Computed values

monoclinic ZnMg3CdTe5 in Pm
functional: HSE06
remark: doubtful: it includes the strain energy of another functional's geometry
ΔH_mix relative to CdZn4Te5 (Cm) and CdMg4Te5 (Cm): 6.672 meV/atom

tetragonal ZrHfO4 in I4_1/a
functional: TPSS
calculated largest spacing between adjacent energy levels near the Fermi level: 4.435 eV
calculated HOMO-LUMO energy gap ΔE_HL: 4.435 eV

trigonal GeSi3 in P3m1, (11-20) facet, 3.9 Å slab, dangling bonds saturated with H
functional: PBE
surface formation energy with respect to the bulk and H2 molecules: 0.171 J/m^2

tetragonal NbNO in I4_1md, (110) facet, d_slab = 5.6 Å
functional: PBE
ionization potential (IP): 6.38 eV

zinc-blende AlN, (110) facet, d_slab = 4.7 Å
functional: PBE
surface energy σ: 2.31 J/m^2

orthorhombic AlNaI4 in Pnma, potassium substituting for sodium (K_{Na}), 1/4 substitution
functional: HSE06@PBE
calculated largest spacing between adjacent energy levels near the Fermi level: 4.477 eV
calculated HOMO-LUMO energy gap ΔE_HL: 4.477 eV

pyrite-type PtBi2 in Pa-3, (001) surface, 6.7 Å film
functional: PBEsol
remark: doubtful
electronic density of states near the Fermi level (within about 0.2 eV): 0.327 states/eV per atom

W4Te3S5, sheet
functional: r2SCAN
remark: doubtful
E_vac − E_F: 5.23 eV